ThRu2Si2 (I4/mmm) | r2SCAN | calculated density 9.44 g/cm³ | atomization energy per atom 6.57 eV/atom | DOS(EF) 0.45 per eV per atom
Na₃Li₅Si₂O₈ (#80) | r2SCAN | ΔEf -2.45 eV/atom
vanadium(V) sulfide (#12) | PBEsol | magnetization M 0.00 μ_B/atom
Ba₃RhN₃ (#176) | r2SCAN+rVV10 | maximum local moment m_max 0.21 Bohr magnetons | volume magnetization μ0M 0.09 T | absolute spin polarisation at the Fermi level 62 %
Tl2BaS2 (R-3m) | r2SCAN+rVV10 with independent particles and r2SCAN+rVV10's gap, where absorption reaches 1 per μm (remark: by direct transitions alone, 0.46 eV above the indirect gap) | absorption onset (α = 1 μm⁻¹) 2.38 eV
Rb₃Au₃As₂ (#166) | r2SCAN+rVV10 | calculated density 7.09 g/cm³ | E_compound − E_competing phases -66 meV atom⁻¹ | atomization energy per atom 3.05 eV/atom
beta-beryllium monoxide | r2SCAN | high-frequency dielectric constant ε∞ 2.88 | frequency of the lowest-lying optical mode 189 cm-1 | maximum phonon frequency ω_max at Γ (with NAC) 1171 cm-1 | inverse effective dielectric constant (1/ε∞ − 1/ε_0) 0.200 [measured: BeO (wurtzite, P63mc): electronic permittivity 2.95]
PdTeSe (#156) | r2SCAN+rVV10 | calculated density 7.88 g/cm³ | E_compound − E_competing phases -4 meV atom⁻¹ | atomization energy per atom 3.56 eV/atom | DOS(EF) 0.43 per eV per atom